Simulation summary

DFT-HSE06 predicts that Hf on Al's site next to interstitial O in alpha-Al2O3 (space group R-3c) (charge +2, spin 1/2, about C1 symmetry, nucleus: Al with 6 O at 1.75 to 1.93 Å, 1.78 Å from the atom with the most spin) has an aluminum-27 nuclear quadrupole coupling eQV_zz/h of -10.6 MHz, a η of 0.21, an integrated spin magnetization in the atom's Voronoi volume of -0.008 electrons, an integrated s spin density inside the atomic PAW sphere of -0.003 electrons, a N_p↑ − N_p↓ in the atom's PAW sphere of -0.005 electrons and a d-projected spin magnetization within the atom's PAW sphere of -0.002 electrons. r²SCAN on HSE06 geometries gives Fe(Al) in wurtzite AlN (space group P63mc, hexagonal) (charge +1, spin 2, about C3v symmetry, nucleus: Al with 4 N at 1.89 Å, 5.01 Å from the atom with the most spin) an aluminum-27 nuclear quadrupole coupling eQV_zz/h of 0.46 MHz and an integrated spin magnetization in the atom's Voronoi volume of 0.001 electrons.